Computed values

Calculations on the cubic LiCl(100)/tetragonal MgSiAs<sub>2</sub>(001) interface with r2SCAN+rVV10 yield a work of separation of 0.242 J/m², a shortest distance across of 2.44 Å and an interface dipole of -1.88 eV.
Calculations on the cubic Cu(110)/tetragonal MnPd(110) interface, fit 2 with r2SCAN+rVV10 yield a work of separation of 3.07 J/m², a shortest distance across of 2.39 Å and a contact potential of 0.358 eV.
With r2SCAN with HSE06 band edges, we obtain for a Zn/SiGe(001) Schottky junction an electron barrier of 0.720 eV and a hole barrier of 0.314 eV.
With r2SCAN+rVV10 with HSE06 band edges, we obtain for cubic Na<sub>2</sub>Te(111) covered by orthorhombic Ni<sub>2</sub>Si(001), fit 3 (remark: this method failed a lab check: a barrier's change between two metals on one substrate) an electron barrier of 0.521 eV and a hole barrier of 2.20 eV.
Calculations on the trigonal TiSe<sub>2</sub>(0001)/tetragonal Ag<sub>2</sub>ZnSnS<sub>4</sub>(110) interface with r2SCAN+rVV10 yield a shortest distance across of 2.62 Å and an interface dipole of -0.568 eV.
Calculations on the hexagonal Ti(0001)/cubic Rb<sub>2</sub>Se(111) interface with r2SCAN+rVV10 yield a shortest distance across of 2.76 Å and an interface dipole of 4.45 eV.
With r2SCAN+rVV10, we obtain for the orthorhombic PbZrO<sub>3</sub>(100)/tetragonal PbTiO<sub>3</sub>(100) interface a work of separation of 1.12 J/m², a shortest distance across of 1.94 Å and an interface dipole of -0.941 eV.
Calculations on HfCa<sub>2</sub>GeO<sub>6</sub> (P2<sub>1</sub>/c) with DFT (r2SCAN) yield a magnetic moment of 0.00 μB/atom.
With HSE06+SOC, we obtain for the In<sub>0.125</sub>Ga<sub>0.875</sub>As<sub>0.625</sub>Sb<sub>0.375</sub>–In<sub>0.25</sub>Al<sub>0.75</sub>As<sub>0.3125</sub>Sb<sub>0.6875</sub> heterointerface, strained to InP (001) an electron barrier from the first layer into the second of 0.597 eV, a hole barrier from the first layer into the second of -0.0114 eV, a calculated first layer's gap of 0.596 eV and a calculated second layer's gap of 1.18 eV.
Calculations on rhombohedral In<sub>6</sub>WO<sub>12</sub>(12-3-1) covered by trigonal MgCl<sub>2</sub>(0001), fit 2 with r2SCAN+rVV10 with HSE06 band edges yield a valence offset (film less substrate) of 0.712 eV and a conduction offset (film less substrate) of 3.99 eV.
Calculations on P6/mmm TiB2(0001) on P63mc AlN(10-10), fit 3 with r2SCAN+rVV10 with HSE06 band edges (remark: this method failed a lab check: a barrier's change between two metals on one substrate) yield an electron barrier of 2.36 eV and a hole barrier of 3.29 eV.
With hybrid DFT (HSE06), we obtain for ZnHg<sub>2</sub>MgS<sub>4</sub> (Pmn2<sub>1</sub>) a calculated least direct gap of 1.90 eV and a calculated band gap with spin-orbit coupling of 1.89 eV.
Calculations on tetragonal Ca<sub>2</sub>ZnN<sub>2</sub>(001) covered by cubic RbBr(100) with r2SCAN+rVV10 with HSE06 band edges yield a valence offset (film less substrate) of -4.20 eV and a conduction offset (film less substrate) of -0.442 eV.
Calculations on Zn0.75Mg0.25Se/In0.3125Al0.6875P on Ge(110) with HSE06+SOC (remark: this method failed a lab check: barrier for electrons) yield an electron barrier from the first layer into the second of -0.000648 eV.
Calculations on In(101) on Al-ended V2AlC(0001) (211 MAX structure) with r2SCAN+rVV10 yield a work of separation of 1.70 J/m², a work of adhesion (at most twice the metal's surface energy) of 1.03 J/m², a contact angle of 0 degrees and a spacing of 2.54 Å.
Calculations on the cubic HfO<sub>2</sub>(110)/cubic AlAs(110) interface with r2SCAN+rVV10 yield a work of separation of 1.25 J/m², a shortest distance across of 1.72 Å and an interface dipole of -1.66 eV.